Simulation summary

r2SCAN+rVV10 run on LuCdAsSe (space group P3m1) finished: shear modulus = 24 GPa, elastic modulus (E) = 65 GPa
r²SCAN run on Cu₆Mg₆Ca(011) (space group Immm) (remark: on the CaCu2 side of (011), nearest to Ca and Cu) finished: r2SCAN E_act for NH₃_ads dissociation = 0.91 eV, r2SCAN TS energy for NH₃ dissociation relative to the gas-phase molecule and clean surface = -0.01 eV
r2SCAN+rVV10 run on InZn₃LiS₅ (space group I-4) finished: formation energy with respect to competing phases = 24 meV atom⁻¹
r²SCAN run on WTa₂C₃ (space group P-6m2) finished: E_form = -0.44 eV/atom
r2SCAN+rVV10 run on silver pyrosulfate (Ag₂S₂O₇) (space group C2/c) finished: density = 4.77 g/cm3, formation energy with respect to competing phases = -52 meV atom⁻¹, cohesive energy = 4.07 eV/atom
r²SCAN run on Ag3ScI6 (space group P31m) finished: density = 4.96 g/cm3, formation energy with respect to competing phases = 60 meV atom⁻¹, cohesive energy = 2.72 eV/atom
r²SCAN run on Al₁₀Ga₂BeZn₅O₂₄ (space group C2) finished: net magnetization = 0.00 μB/atom
r²SCAN run on W₂Ba₃O₉ (space group R-3c) finished: electron polaron level below the CBM = 1.97 eV, stabilization energy due to electron self-trapping = 0.74 eV
r²SCAN run on Co₅FeZr₂B₂ (space group P4/mbm) finished: cell volume per atom = 11.5 Å3/atom
r²SCAN run on X2-scandium oxyorthosilicate finished: net magnetization = 0.00 μB/atom
r2SCAN+U run on Mn₈BeCa₇Te₈O₄₈ (space group P1) finished: cell volume per atom = 12.3 Å3/atom
r2SCAN+rVV10 run on Ca₂Ba₃As₃(0001) (space group P6₃/mcm) finished: γ_surf = 0.59 J/m^2
r²SCAN run on Mg2Zr3N5 (space group P63/mmc) finished: bulk modulus = 201 GPa
GGA-PBEsol run on Ba3YIn2O4 (space group P21/m) finished: computed band gap Eg = 0.00 eV
r²SCAN run on hafnium(IV) nitride (Hf₃N₄) (space group Pnma) finished: E_form = -1.79 eV/atom
r²SCAN run on InAuHf(311) (space group F-43m) (remark: may be polar) finished: γ_surf = 1.78 J/m^2
r2SCAN+rVV10 run on Cu₂MgCaP₂(11-20) (space group P-3m1) finished: γ_surf = 1.13 J/m^2
r²SCAN run on PbHf3O8 (space group P2) finished: E_form = -3.06 eV/atom
r²SCAN run on Cu3Au-type Pt₃Mg(211) finished: γ_surf = 1.85 J/m^2
r2SCAN+U run on MnNaCsAs₂O₆ (space group P2₁) finished: E_form = -1.80 eV/atom
r2SCAN+rVV10 run on CsGaSe₂O₈ (space group P-3) finished: E_form = -1.29 eV/atom
RPBE run on Fe₂MnGe₃(001) (space group Cmmm) finished: RPBE ΔE_ads(*H) = -0.67 eV, RPBE ΔE_ads(*S) = -1.55 eV, hydrogen adsorption energy minus sulfur adsorption energy calculated with the RPBE functional = 0.88 eV
HSE06+D3 run on Ca₅Ga₁₂O₈H₈S₁₂Cl₂ (space group P-3m1) finished: cell volume per atom = 17.1 Å3/atom
r2SCAN+U run on V₅O₁₂ (space group C2) finished: E_form = -2.30 eV/atom
rev-vdW-DF2 run on rock-salt silver chloride (space group Fm-3m) finished: density = 5.62 g/cm3 [measured: density 5.5 g/cm³ (cerargyrite, specific gravity, rounded)]
r²SCAN run on Ce₂Tl₂O₇ (space group Fd-3m) finished: computed band gap Eg = 0.07 eV
HSEsol run on CaCdInOHS₃ (space group R-3m) finished: cell volume per atom = 18.1 Å3/atom
r²SCAN run on AgCu3I4 (space group I-42m) finished: net magnetization = 0.00 μB/atom
r²SCAN run on SnCrNaO₄ (space group Pmc2₁) finished: net magnetization = 0.00 μB/atom
r²SCAN run on Sr4La12Ni16Sn29Sb3 (space group Cmm2) finished: cell volume per atom = 23.8 Å3/atom
r²SCAN run on AlSi2C2N (space group Cmc21) finished: E_form = -0.70 eV/atom
r²SCAN run on TaCrN₂ (space group P6₃/mmc) finished: density = 11.05 g/cm3, formation energy with respect to competing phases = 39 meV atom⁻¹, cohesive energy = 6.31 eV/atom, Fermi-level density of states = 0.06 per eV per atom